First-principles data

When Cd5Te4S in #156 is calculated with a fit to the RPA's screening (on r²SCAN's bands), the inverse screening length μ is 1.14 Å⁻¹.